Calculated properties

| formula | space group | case | theory | remark | true tensile stress at 1% strain [GPa] | true tensile stress at 2.5% strain [GPa] | true tensile stress at 5% strain [GPa] | true tensile stress at 7.5% strain [GPa] | true tensile stress at 10% strain [GPa] | true tensile stress at 12.5% strain [GPa] |
|---|---|---|---|---|---|---|---|---|---|---|
| silicon (Si) | Fd3̄m, No. 227 | ordered substitutional alloy with O occupying 1/16 of the Si sites, Si₁₅O, Imm2, net charge 0, tensile axis [111], other σ_ij = 0 | r²SCAN | the cell distorts with no load, and only one orientation of that was followed | 1.53 | 3.71 | 7.17 | 10.3 | 13.0 | 15.2 |